Computed values

At the r2SCAN ΔSCF on r2SCAN+rVV10 geometries level, a C atom (in a molecule with no bond to the surface; bonded to 3 H and O) of intact adsorbed MeOH on hydroxylated α-Al2O3(0001) slab carrying 15.3 bridging OH groups per square nanometer of surface (at a coverage of 0.73/nm²) shows a C 1s core ionization energy (relative to the vacuum level of the surface with no adsorbate, calibrated using one experimental peak) of 291.06 eV.
According to r2SCAN, polar orthorhombic (Pca21) HfO2 ((011) film at +2% biaxial strain, uniform polarization reversal with oxygen crossing the cation planes, through Pbcm) (remark: the same calculation in r2SCAN+rVV10 missed its lab check; real films switch at far lower fields) has a forward-switching intrinsic Ec, from the steepest gradient of the energy–polarization path of 17.3 MV/cm and an intrinsic coercive field for backward switching, from the steepest slope of the energy path of 17.3 MV/cm.